[HSE06 on r2SCAN geometries] amorphous Ga-Zn oxide (Ga:Zn = 5:1), H atom (of a hydroxyl; nearest O at 0.977 and 2.08 Å; its O has Ga at 1.95 Å (which has 4 O), Ga at 1.99 Å (5 O)) at interstitial H (charge +1; as a hydroxyl; nearest metals Ga at 2.5 Å, Ga at 2.5 Å, Zn at 2.6 Å, Zn at 2.9 Å and Ga at 3.1 Å) (remark: such values missed their lab check, which had only other elements; a learned potential made the glass): ²H NMR quadrupolar coupling parameter C_Q = 0.262 MHz, η (EFG) = 0.04
[HSE06 on r2SCAN geometries] amorphous InGaZnO4 cooled from the melt at 270 K/ps, H atom (neighbours Ga at 1.58 Å (which has 3 O); nearest O at 2.64 and 2.71 Å) at an O vacancy holding one H (charge -1; as H on metal; the missing O was bonded to 2 In and 2 Ga; nearest metals Ga at 2.1 Å, In at 2.4 Å, Ga at 2.4 Å, In at 2.8 Å and In at 3.2 Å) (remark: such values missed their lab check, which had only other elements; a learned potential made the glass; it may ionize in a larger cell; metals trap two of the electrons, and in HSE06 such forms are almost never as stable as charge +1; includes a lasting rearrangement of the glass): ²H NMR quadrupolar coupling parameter C_Q = 0.070 MHz, η (EFG) = 0.09
[LAK on r2SCAN geometries] amorphous mixed oxide of indium, gallium and zinc in the atomic proportions 3:1:2, H atom (of a hydroxyl; nearest O at 0.971 and 2.10 Å; its O has Zn at 2.00 Å (which has 4 O), In at 2.21 Å (5 O), In at 2.27 Å (6 O)) at interstitial H (charge +1; as a hydroxyl; nearest metals Zn at 2.2 Å, Ga at 2.5 Å, In at 2.6 Å, In at 2.9 Å and In at 2.9 Å) (remark: such values missed their lab check, which had only other elements; a learned potential made the glass): ²H NMR quadrupolar coupling parameter C_Q = 0.279 MHz, η (EFG) = 0.03
[HSE06 on r2SCAN geometries] amorphous mixed oxide of indium, gallium and zinc in the atomic proportions 5:1:3, H atom (of a hydroxyl; nearest O at 0.975 and 2.15 Å; its O has Zn at 2.02 Å (which has 4 O), In at 2.30 Å (5 O), In at 2.55 Å (6 O)) at interstitial H (charge -1; as a hydroxyl; nearest metals Zn at 2.6 Å, In at 2.6 Å, Zn at 3.0 Å, In at 3.0 Å and In at 3.2 Å) (remark: such values missed their lab check, which had only other elements; a learned potential made the glass; it may ionize in a larger cell; metals trap two of the electrons, and in HSE06 such forms are almost never as stable as charge +1; includes a lasting rearrangement of the glass): ²H NMR quadrupolar coupling parameter C_Q = 0.274 MHz, η (EFG) = 0.01